First-principles data

- CrIr in Cmmm, (100) slab, d_slab = 5.7 Å: PBEsol magnetization M 0.21 μB/atom
- AuBa2Zn3 in Fmmm, Cd on the Au site (CdAu), site fraction 1/4: vdW-DF2 (remark: doubtful: it includes the strain energy of another functional's geometry) ΔE_sub 1.05 eV
- Hf5In3 in Cmmm, neutral Hf-site vacancy (VHf) (site 1 of 3), supercell size: 32 atoms: r2SCAN D(E) averaged from about 0.4 eV below to about 0.4 eV above EF 0.744 states/eV per atom
- Hf2Se2Te4Ti in C2/m, ultrathin sheet, 1-layer: rVV10 computed band gap Eg 0.00 eV